| Formula | Space group | Theory | Colour CIELAB (L*) | Colour CIELAB (a*) | Colour CIELAB (b*) | Colour CIELAB (C*) |
|---|---|---|---|---|---|---|
| Sc₃ZrB₈ | P6/mmm | DFT-r2SCAN | 69 | -4 | -4 | 6 |
| CaMg₁₅ | P-6m2 | DFT-r2SCAN | 96 | 0.00 | 1 | 1 |